Computed values

compound, case, functional, remark, "segregation energy E_seg (zero: solute substituting in bulk IrAl, negative: bound) [eV]"
Ni substituting for Al at the Σ3 (112)[1-10] symmetric tilt grain boundary in CsCl-type IrAl, "substituting for Al 1.3 Å from the boundary plane, one solute atom per 0.88 nm²", r2SCAN meta-GGA, not checked against measurements, -0.37